compound	space group	functional	ΔHf [eV atom⁻¹]
Ta2Ga5Al	P21	r²SCAN+rVV10	-0.27
CuVMoTeO8	P-1	r2SCAN	-1.72
NbO(AsO4)	Pnma	r2SCAN	-2.10
(NH4)2C2O4·H2O	P2_12_12	r2SCAN	-0.84